First-principles data

- (0001)-oriented LaF₃ surface, ligand transfer F* + B(CH3)3 → CH3* + BF(CH3)2, which hands CH3 to a top La atom (originally bonded to 9 F), simulation cell with a 1.33 nm² cross-section parallel to the surface: rev-vdW-DF2//r2SCAN+rVV10 (remark: r2SCAN+rVV10 missed its lab check on barriers; a higher saddle may lie on the way; a lower path may exist; the barrier may be largely the molecule's release from another site; the saddle covers only a later part of the step; the saddle covers only part of the step) reverse activation barrier relative to the adsorbed products 0.40 eV
- hydroxylated hexagonal La2O3(0001), with 10.0 OH per nm², etch step *La + *OH + HF(g) → *La-F + H2O(g) (HF turning OH into H2O), 1.20 nm² cell: RPBE//r2SCAN+rVV10 (remark: not checked against measurements; a higher saddle may lie on the way; the saddle covers only a later part of the step; the saddle covers only part of the step; the surface has many forms, and lower ones may exist; the surface is metastable, as it has a lower form) Ea,rev (from adsorbed products) 0.13 eV
- a Ga dangling bond (backed by two As and one O) near the interface of Al2O3 on cation-terminated In0.5Ga0.5As(001), 0.5 Å into the In0.5Ga0.5As from interface 2, the lower cation-terminated (001) face of In0.5Ga0.5As against Al2O3, total charge 0, reaction: Ga• + H2S → Ga-SH + H: RPBE (remark: one path at one site in one model; the released atom ends up bonded, not free; the end is hardly a minimum; not checked against measurements) reverse reaction barrier 0.02 eV, reaction energy ΔEr (EFS − EIS) 0.94 eV
- clean AlSb(110), reaction GaCl3(g) → GaCl2* + Cl* (dissociative adsorption; GaCl2 goes to the Sb atom and Cl to the Al atom) at two bonded surface atoms (bare Al and bare Sb), 1.61 nm² cell: r2SCAN+rVV10 (remark: this method missed its lab check on barriers; other bonds change too; the saddle may be that of another motion) activation energy of the reverse reaction 0.24 eV
- near-interface V_O, SiO₂ on the polar faces of Al₀.₂₅Ga₀.₇₅N, 5.9 Å into the amorphous SiO2 from interface 1, the metal face, (0001), of Al0.25Ga0.75N against SiO2, total charge 0, reaction: among the atoms of Si-Si + a free H atom, a step that forms Si-H: LC-ωPBE (remark: one path at one site in one model; a more direct path may be much lower; a doubtful saddle; no saddle lies above both ends; not checked against measurements) reverse reaction barrier 3.35 eV
- near-interface Ge dangling bond backed by three O, GeO₂ on Ge(001), 3.7 Å into the amorphous GeO2 from interface 2, total charge 0, reaction: Ge-H + HCl → Ge-Cl + H2: r2SCAN+rVV10 (remark: one path at one site in one model; an end point may not be fully relaxed; not checked against measurements) reverse reaction barrier 2.01 eV
- bare amorphous InGaZnO4, etch step *In + *OH + HCl(g) → *In-Cl + H2O(g) (HCl turning OH into H2O, with its Cl going to In; once the site has reacted with 1 HCl), 1.16 nm² cell: RPBE//r2SCAN+rVV10 (remark: not checked against measurements; one patch of a glass that a learned potential made; other bonds change too; the path doesn't form the gaseous product; the reference surface relaxed to a lower form) reverse activation barrier relative to the adsorbed products 1.27 eV
- Si(001)-(2×1) with SB steps lacking rebonded edge atoms and H passivation away from the reaction site, reaction BH2* + H* → BH* + H2(g) (elimination from an adsorbed fragment; the group's H leaves with the other site's H) at two neighbouring atoms of a step's edge (Si-BH2 and Si-H), cell cross-section 4.73 nm² parallel to the surface: HSE06-D3(BJ)//r2SCAN+rVV10 (remark: not checked against measurements; a spin crossing wasn't calculated; other bonds change too; the path's product lies well above the lowest) Ea,rev (from adsorbed products) 0.22 eV
- bare ZnS(110) of the F4̄3m zinc-blende polymorph, etch step *ZnBr + HBr(g) → *ZnBr-Br + H (on 1 S), where Br is shared with Zn (HBr splitting its H-Br bond; once the site has reacted with 1 HBr), simulation cell with a 1.22 nm² cross-section parallel to the surface: r2SCAN+rVV10 (remark: not checked against measurements; a higher saddle may lie on the way; the saddle covers only a later part of the step; the saddle covers only part of the step) activation energy of the reverse reaction 0.20 eV
- clean AlN(101̄0), reaction WF6 → WF5* + F* (dissociative adsorption), cell cross-section 0.93 nm² parallel to the surface: HSE06-D3(BJ)//r2SCAN+rVV10 (remark: r2SCAN+rVV10 missed its lab check on barriers; a lower path may exist; other bonds change too) activation energy of the reverse reaction 3.06 eV
- bare SrO-terminated tetragonal SrTiO₃(001), etch step PF3(g) → F (on 3 Sr and 1 Ti) + PF2 (on 1 O and 2 Sr), with the surface's Ti-O, Sr-O and Sr-O parted (PF3 breaking its P-F bond), simulation cell with a 1.21 nm² cross-section parallel to the surface: RPBE//r2SCAN+rVV10 (remark: not checked against measurements; the path starts from an adduct; the saddle covers only a later part of the step; the saddle covers only part of the step; the saddle may be that of another motion) activation energy of the reverse reaction 0.18 eV
- clean (110) surface of GaP, reaction Mg (adatom) + Ga (top layer) → Mg (top layer) + Ga (adatom) (an adatom's exchange into the top layer), cell cross-section 1.25 nm² parallel to the surface: RPBE//r2SCAN+rVV10 (remark: not checked against measurements) activation energy of the reverse reaction 1.01 eV
- chlorinated α-Al2O3(0001), with 5.1 terminal Cl and 5.1 bridging OH per nm², reaction O-H* + Ti(OiPr)4 → O-Ti(OiPr)3* + iPrOH (first ligand exchange), 1.37 nm² cell: rev-vdW-DF2//r2SCAN+rVV10 (remark: r2SCAN+rVV10 missed its lab check on barriers; a higher saddle may lie on the way; a lower path may exist; the saddle covers only a later part of the step; the saddle covers only part of the step) Ea,rev (from adsorbed products) 2.00 eV
- clean GaSb(110) surface, etch step *Ga + *SbH2 + HCl(g) → *Ga-Cl + SbH3(g) (HCl turning SbH2 into SbH3; once the site has reacted with 2 HCl), computational cell spanning 1.58 nm² in the surface plane: RPBE//r2SCAN+rVV10 (remark: not checked against measurements; a higher saddle may lie on the way; the saddle covers only a later part of the step; the saddle covers only part of the step) Ea,rev (from adsorbed products) 0.16 eV
- threefold-coordinated Ge with a dangling bond, bonded to two Ge and one Si, near the interface of SiO₂ on strain-relaxed Si₀.₂₅Ge₀.₇₅(001), 0.5 Å into the Si0.25Ge0.75 from interface 2, total charge 0, reaction: Ge• + HCl → Ge-Cl + H: r2SCAN+rVV10 (remark: one path at one site in one model; the released atom ends up bonded, not free; more than one step, with one saddle converged; not checked against measurements) reverse reaction barrier 0.98 eV
- germanium dangling bond with two Si back-bonds and one Ge back-bond near the SiO₂/Si₀.₅Ge₀.₅(001) interface, Si₀.₅Ge₀.₅ relaxed, 0.5 Å into the Si0.5Ge0.5 from interface 2, total charge 0, reaction: Ge-H → bare Ge + H in a nearby bond: HISS (remark: one path at one site in one model; the climb out of an intermediate well exceeds this barrier; more than one step, with one saddle converged; the products have a lower arrangement; the same calculation in HSE06 missed its lab check) reverse reaction barrier 0.39 eV